DFT results

* underdense amorphous InGaZnO4 of density 5.53 g/cm³, O atom (bonded to 1 Ga and 2 Zn; 3.80 Å from the defect) at interstitial H (charge -1; as a hydroxyl; nearest metals In at 2.5 Å, Ga at 2.5 Å, Ga at 2.6 Å, Zn at 2.6 Å and In at 3.1 Å): r²SCAN (remark: such values missed their lab check; a learned potential made the glass; metals trap two of the electrons, and in HSE06 such forms are almost never as stable as charge +1; includes a lasting rearrangement of the glass) quadrupole coupling C_Q of ¹⁷O 5.39 MHz, field-gradient asymmetry η 0.27